compound; system; theory; minimum Cl-Rh distance [Å]; Bader charge of the Cl solute [e]; Δδn (normal expansion, relative to clean GB) [Å]
Cl-doped Σ7 (321)[-111] symmetric tilt grain boundary of fcc Rh; substitutional solute on the Rh site, 1.23 atoms nm⁻²; r²SCAN; 2.36; -0.41; 0.04